DFT results

[PET-OMat-S (machine-learned potential)] Ni3Sb (space group Pm-3n), neutral N interstitial, 32-atom cell, Ni-rich: formation enthalpy = 1.56 eV